Simulation summary

Calculations on tetragonal Mg2MoO4 (P4122, no. 91) with Boltzmann equation in r²SCAN+U (remark: without scattering by spins) yield a r2SCAN+U Boltzmann-transport phonon thermal conductivity anisotropy factor (highest/lowest direction) at T = 300 K of 1.10, a lowest directional κ_L at 300 K (r2SCAN+U, phonon BTE) of 13.83 W m-1 K-1 and an average lattice thermal conductivity at 300 K (r2SCAN+U) of 14.8 W m-1 K-1.